DFT results

Within r2SCAN meta-GGA, Cd on Ge's site in rutile GeO2 in P42/mnm (in its lowest form at each charge) (remark: the supercell may bias an open shell's anisotropy; not checked against measurements) is found to have a slope of the defect formation energy versus biaxial strain in the (001) plane (tensile positive) for charge state 0 of -148 meV/% and a slope of defect formation energy vs. axial tensile strain, uniaxial stress in the [100] direction, q = 0 of -39 meV/%.
Within r2SCAN+rVV10, a tetragonal PbTiO3(001) thin film (space group P4mm) with rhodium (001) top and bottom electrodes shorted together (16 cation planes thick, ending in TiO2 below and PbO above, fcc Rh strained to fit the film, abrupt single-domain model, at the top electrode) (remark: this method missed its lab check; carriers spilled into the film in r2SCAN+rVV10, so barriers and fields reflect a pinned band edge, not the interface; includes any change in the interface's bonding) is found to have an electron barrier change ΔΦn upon polarization switching (away from the electrode minus toward it) of 0.03 eV and an eff. screening length of 0.002 Å.
The V_In–W_In complex in IGZO in P2/m (Ga and Zn ordered in rows, charge -1, spin 1/2, on the In site with 6 O at a mean 2.19 Å and the In site with 6 O at a mean 2.19 Å, about C1 symmetry, nucleus: In with 6 O at 2.09 to 2.25 Å, 3.27 Å from the atom with the most spin) was studied in HSE06 hybrid DFT (remark: sensitive to the k-mesh; the isotropic part lacks core polarization), where its principal ¹¹⁵In hyperfine coupling constant of smallest magnitude equals 533 MHz, its principal ¹¹⁵In hyperfine coupling constant of intermediate magnitude equals 534 MHz and its ¹¹⁵In hyperfine A-tensor eigenvalue with the largest absolute value equals 556 MHz.
a 6-atom Fe cluster on monolayer h-BN (lowest form found, unreacted with the surface) was studied in r2SCAN+rVV10 (remark: this method missed its lab check), where its average adatom–adatom binding energy per atom of the cluster, isolated-adatom reference (positive = attractive) equals 2.18 eV, its binding energy of one atom to the rest of the adsorbed cluster, relative to an isolated adatom (positive if bound) equals 3.17 eV, its formation energy per atom relative to the bulk metal equals 2.32 eV, its per-atom atomization energy of the supported cluster, to free atoms and the bare surface equals 2.57 eV, its fragmentation energy into adsorbed clusters of 4 and 2 atoms equals 4.55 eV and its fragmentation energy into adsorbed clusters of 3 and 3 atoms equals 4.98 eV.
Within LAK on r2SCAN geometries, an O atom (bonded to 4 Zn; 2.77 Å from the defect) at interstitial H (charge -1; as H on metal; nearest metals Zn at 1.6 Å, Zn at 1.7 Å, Zn at 2.8 Å, Zn at 3.1 Å and Zn at 3.2 Å) in amorphous In-Zn oxide (In:Zn = 1:3) (remark: such values missed their lab check; a learned potential made the glass; usually not the lowest form at this charge; includes a lasting rearrangement of the glass) is found to have a ¹⁷O C_Q of 1.80 MHz.
Within r2SCAN meta-GGA, an O atom (bonded to 2 In and 1 Ga at 1.81 to 2.13 Å) in amorphous ternary oxide containing indium and gallium in a mole ratio of 3 to 1 (defect-free, quenched sample 6) (remark: such values missed their lab check; a learned potential made the glass) is found to have a ¹⁷O C_Q of 5.34 MHz and an asymmetry parameter of the nuclear quadrupole interaction of 0.66.
Within RPBE, ruthenium in P6_3/mmc (in shear on (10-11) along [-12-10], other stresses relaxed) (remark: past the first instability in r2SCAN) is found to have a Cauchy shear stress at 14% shear strain of 20.8 GPa, a Cauchy shear stress at 17.5% shear strain of 23.1 GPa, a Cauchy shear stress at 18.8% shear strain of 23.4 GPa, a Cauchy shear stress at 21% shear strain of 22.7 GPa and a Cauchy shear stress at 24.5% shear strain of -4.08 GPa.
Within DD-PBE0 on HSE06 geometries, the Y_Al–Li_Al complex in w-aluminum nitride (charge -1, spin 1/2, about Cs symmetry, nucleus: Al with 4 N at 1.84 to 1.91 Å, 1.84 Å from the atom with the most spin, mean of 2 alike) is found to have an aluminum-27 nuclear quadrupole coupling eQV_zz/h of 4.84 MHz and a spin-up minus spin-down electron count in the atom's Voronoi cell of -0.001 electrons.
Within LAK on r2SCAN geometries, an O atom (bonded to 3 Ga; 2.65 Å from the defect) at interstitial H (charge -1; as a hydroxyl; nearest metals Ga at 2.4 Å, In at 2.7 Å, In at 2.8 Å, Ga at 3.0 Å and Ga at 3.1 Å) in amorphous ternary oxide containing indium and gallium in a mole ratio of 1 to 1 (remark: such values missed their lab check; a learned potential made the glass; it may ionize in a larger cell; metals trap two of the electrons, and in HSE06 such forms are almost never as stable as charge +1) is found to have a ¹⁷O C_Q of 4.51 MHz.
Within HSE06 hybrid DFT, the Cu_i–Ge_Si complex in α-quartz silica (charge 0, spin 1/2, about C1 symmetry, nucleus: O with 1 Si at 1.61 Å, 1 Cu at 1.93 Å and 1 Ge at 2.09 Å, 1.93 Å from the atom with the most spin) (remark: this charge is never the stable one) is found to have a principal component of A(¹⁷O) with the smallest absolute value of -147 MHz, a ¹⁷O principal hyperfine coupling constant (middle by magnitude) of -148 MHz, a ¹⁷O A-tensor eigenvalue of largest magnitude of -241 MHz and a core-polarization contribution to the ¹⁷O isotropic hyperfine coupling constant of 24.5 MHz.
Al on In's site next to Mo on In's site in bixbyite In2O3 in Ia-3 (charge +2, spin 1/2, on the In site with 6 O at a mean 2.18 Å and the In site with 6 O at a mean 2.19 Å, about C1 symmetry, nucleus: Al with 5 O at 1.83 to 1.97 Å, part of the defect, 3.53 Å from the atom with the most spin) was studied in r2SCAN on HSE06 geometries (remark: rough, as it's sensitive to the k-mesh; the isotropic part lacks core polarization), where its isotropic hyperfine parameter a for ²⁷Al equals 4.06 MHz and its ²⁷Al dipolar hyperfine coupling b (A∥ = a_iso + 2b) equals 0.55 MHz.
Within GGA-PBEsol, Si self-diffusion along the Σ11 (113)[1-10] symmetric tilt grain boundary in diamond-cubic Si (charge 0) (remark: not checked against measurements; not relaxed in its magnetic state) is found to have an E_f(V_Si) of 2.95 eV.